## amorphous In-Ga-Zn oxide (In:Ga:Zn = 1:2:1), H atom (of a hydroxyl; nearest O at 0.968 and 2.55 Å; its O has In at 2.26 Å (which has 6 O), Zn at 2.34 Å (5 O), Zn at 2.42 Å (5 O), In at 2.64 Å (6 O)) at interstitial H (charge -1; as a hydroxyl; nearest metals In at 2.5 Å, Zn at 2.6 Å, In at 2.7 Å, In at 2.7 Å and Zn at 2.8 Å)
HSE06 on r²SCAN geometries results
remark: such values missed their lab check, which had only other elements; a learned potential made the glass; it may ionize in a larger cell; metals trap two of the electrons, and in HSE06 such forms are almost never as stable as charge +1; includes a lasting rearrangement of the glass
quadrupole coupling C_Q of ²H: 0.297 MHz
field-gradient asymmetry η: 0.04

## Mg1 O1, nickel incorporated on the magnesium sublattice, N↑ − N↓ equivalent to 1 μB at q = +1 and 2 μB at q = 0
HISS results
remark: the carrier changes its orbital on the way; such barriers missed their lab check, and real ones can be far lower
Marcus capture barrier (hole capture at charge 0): 0.02 eV